First-principles data

HSE06 hybrid DFT gives a neutral O monovacancy (VO) (site 3 of 3) in Sr₃IrO₆ (space group P2₁/c) (40-atom host supercell) (remark: not the ground state; doubtful) a calculated largest gap near EF of 0.344 eV.
DSH predicts that ScAgSe₂ (space group R3m) has a calculated largest gap near EF of 2.128 eV and a calculated highest occupied to lowest unoccupied eigenvalue gap of 2.128 eV.
HISS gives a neutral F vacancy (5-fold site) in Cs2AgF5 (space group P4/mmm) (32-atom cell) (remark: doubtful) a calculated largest gap near EF of 2.430 eV.
HSE06+D3(BJ) predicts that orpiment (As₂S₃) has a calculated largest gap near EF of 2.789 eV and a calculated highest occupied to lowest unoccupied eigenvalue gap of 2.789 eV. When it is measured, the band gap is 2.5 eV (monoclinic).
PBE0-1/3 gives a substitutional P dopant (PC) in 3R graphite (C) (1-in-64 replacement) a calculated largest gap near EF of 0.379 eV, a calculated highest occupied to lowest unoccupied eigenvalue gap of 0.379 eV, a net spin magnetisation per cell of 1 μB and a largest local spin magnetic moment μ_spin of 0.082 μB. When undoped C (diamond) is measured, the band gap is 5.47 eV (near room temperature).
DFT-LDA predicts that NaGaGeS₄ (space group I4̄) has a calculated largest gap near EF of 2.621 eV and a calculated highest occupied to lowest unoccupied eigenvalue gap of 2.621 eV.
AK13 predicts that B substituting for Ge in wurtzite-stannite Cu2ZnGeS4 (space group Pmn21) (1 in 4) has a calculated largest gap near EF of 1.426 eV and a calculated highest occupied to lowest unoccupied eigenvalue gap of 0.000 eV. Measurements on undoped Cu2ZnGeS4 (orthorhombic, Pmn21) find a band gap of 2.1 eV.
rev-vdW-DF2 predicts that RbNaPtF₆ (space group P312) has a calculated largest gap near EF of 2.755 eV and a calculated highest occupied to lowest unoccupied eigenvalue gap of 2.755 eV.
WC predicts that neutral Zn on the Mg site (ZnMg) (site 3 of 3) in Mg₃Cd₃Zn₂O₈ (space group Amm2) (32-atom host supercell) has a calculated largest gap near EF of 0.416 eV and a calculated highest occupied to lowest unoccupied eigenvalue gap of 0.416 eV.
HSE06 hybrid DFT gives LaCuO2 (space group P63/mmc) a calculated largest gap near EF of 3.888 eV and a calculated highest occupied to lowest unoccupied eigenvalue gap of 3.888 eV.
DFT-LDA predicts that a Cd substitutional on Al (CdAl) in β-Al₂TiO₅ (1-in-12 replacement) has a calculated largest gap near EF of 2.552 eV and a calculated highest occupied to lowest unoccupied eigenvalue gap of 0.199 eV.
HSE06 hybrid DFT predicts that a Bi substitutional on Zn (BiZn) in stannite-type Cu₂ZnSiTe₄ (1-in-4 replacement) has a calculated largest gap near EF of 0.249 eV and a calculated highest occupied to lowest unoccupied eigenvalue gap of 0.000 eV. When undoped Cu2ZnSiTe4 (tetragonal, I-42m) is measured, the band gap is 1.47 eV.
HSE06 hybrid DFT gives a Bi substitutional on Pb (BiPb) in YCuPbS₃ (space group Pnma) (1-in-8 replacement) a calculated largest gap near EF of 1.045 eV, a calculated highest occupied to lowest unoccupied eigenvalue gap of 0.700 eV, a net spin magnetisation per cell of 1 μB and a largest local spin magnetic moment μ_spin of 0.305 μB.
HSE06+D3(BJ) gives a neutral Se vacancy (site 7 of 7) in In5Ga3TeSe7 (space group P3m1) (48-atom cell) a calculated largest gap near EF of 0.604 eV and a calculated highest occupied to lowest unoccupied eigenvalue gap of 0.604 eV.
HSE06 hybrid DFT predicts that a Cd substitutional on In (CdIn) in wurtzite InSb (4.17% Cd doping) has a calculated largest gap near EF of 0.328 eV and a calculated highest occupied to lowest unoccupied eigenvalue gap of 0.000 eV. In the lab, undoped InSb (ZnS type, F-43m) shows a band gap of 0.17 eV (298 K).
HISS predicts that a neutral Pd monovacancy (VPd) in SrPdTe (space group P6₃/mmc) (24-atom host supercell) has a calculated largest gap near EF of 1.077 eV and a calculated highest occupied to lowest unoccupied eigenvalue gap of 1.077 eV.